formula & symmetry & system & experiment & functional & remark & result \\
\hline
TiWAl$_4$ & Amm2 & substitutional hafnium on the titanium site, 25% Hf & - & PBE & - & a-axis length 4.076 Å; b 3.875 Å; c-axis lattice parameter 12.00 Å; mean distance between the dopant and its 12 nearest neighbours 2.875 Å; volumetric strain based on volume per atom 1.559 % \\
chalcopyrite CdGeAs$_2$ & - & - & a = 5.943, c = 11.217 Å (chalcopyrite, 298 K), density = 5.612 g/cm³ (chalcopyrite, 298 K, X-ray) & r²SCAN & - & a-axis length 5.984 Å; c-axis lattice parameter 11.30 Å; calculated density 5.494 g/cm^3; mean nearest-neighbor separation 2.498 Å; smallest interatomic separation 2.447 Å \\
(110) full-Heusler CrRu$_2$Si surface & - & 6.2 Å film & - & PBEsol & not the ground state & magnetic moment per atom 0.5 μB/atom \\
MgGeN$_2$ & R3m & substitutional carbon on the nitrogen site (next to 1 Ge), 1 in 32 & - & HSE06 & - & highest spin magnetic moment among all atomic sites 0.702 μ_B \\